Crystal  Method  Remark  Result
YPd<sub>3</sub> (100)/MgO (100) interface  r2SCAN+rVV10 with HSE06 band edges  this method failed a lab check: a barrier's change between two metals on one substrate  barrier height Φ<sub>Bn</sub> 3.56 eV; barrier height Φ<sub>Bp</sub> 3.14 eV
RuO<sub>2</sub> (100)/BaBiO<sub>3</sub> (111) interface  r2SCAN+rVV10 with HSE06 band edges  this method failed a lab check: a barrier's change between two metals on one substrate  barrier height Φ<sub>Bn</sub> 0.210 eV; barrier height Φ<sub>Bp</sub> 0.378 eV
Ta (110)/rhombohedral GeTe (11-20) interface  r2SCAN+rVV10 with HSE06 band edges  this method failed a lab check: a barrier's change between two metals on one substrate  barrier height Φ<sub>Bn</sub> 0.703 eV
Fm-3m Cu(111) on Fm-3m SrCl2(111)  r2SCAN+rVV10 with HSE06 band edges  this method failed a lab check: a barrier's change between two metals on one substrate  barrier height Φ<sub>Bn</sub> 2.94 eV; barrier height Φ<sub>Bp</sub> 3.71 eV
bcc W (100)/AlSb (100) interface, lattice match 2  r2SCAN+rVV10 with HSE06 band edges  this method failed a lab check: a barrier's change between two metals on one substrate  barrier height Φ<sub>Bn</sub> 0.511 eV; barrier height Φ<sub>Bp</sub> 1.04 eV
MnAs (10-10)/As<sub>2</sub>Te<sub>3</sub> (001) interface  r2SCAN+rVV10 with HSE06 band edges  this method failed a lab check: a barrier's change between two metals on one substrate  barrier height Φ<sub>Bn</sub> 0.230 eV; barrier height Φ<sub>Bp</sub> 0.435 eV
interface between Rh (001) and Y<sub>2</sub>Si<sub>2</sub>O<sub>7</sub> (110)  r2SCAN+rVV10 with HSE06 band edges  -  barrier height Φ<sub>Bn</sub> 2.86 eV
Al (100)/Y<sub>2</sub>Si<sub>2</sub>O<sub>7</sub> (110) interface  r2SCAN+rVV10 with HSE06 band edges  this method failed a lab check: a barrier's change between two metals on one substrate  barrier height Φ<sub>Bn</sub> 1.62 eV; barrier height Φ<sub>Bp</sub> 4.99 eV